Simulation summary

According to hybrid DFT (HSE06), Re on Sb's site in orthorhombic Sb2Se3 [Pnma] (on the 4c site with 5 Se neighbours at a mean 2.84 Å) (remark: this charge state isn't settled) has a nearest-neighbour Re–Se distance, charge state +4 of 2.23 Å, an off-center distance of the Re dopant, charge state +4 of 0.76 Å, a nearest-neighbour Re–Se distance, charge state +3 of 2.23 Å, an off-center distance of the Re dopant, charge state +3 of 0.83 Å, a nearest-neighbour Re–Se distance, charge state +1 of 2.37 Å and an off-center distance of the Re dopant, charge state +1 of 0.42 Å.